Simulation summary

Q: What does r2SCAN+rVV10 give for K<sub>6</sub>MoP<sub>4</sub> (potassium molybdenum phosphide) (space group P6<sub>3</sub>mc)?
A: The mean Bader basin volume (K) is 23.2 Å³, the mean Bader basin volume (Mo) is 17.0 Å³ and the mean Bader basin volume (P) is 43.1 Å³.

Q: What does r2SCAN give for Y<sub>6</sub>CTe<sub>3</sub>S<sub>2</sub> (space group C2/m)?
A: The mean Bader basin volume (Y) is 16.1 Å³, the mean Bader basin volume (C) is 23.1 Å³, the mean Bader basin volume (Te) is 38.4 Å³ and the mean Bader basin volume (S) is 27.9 Å³.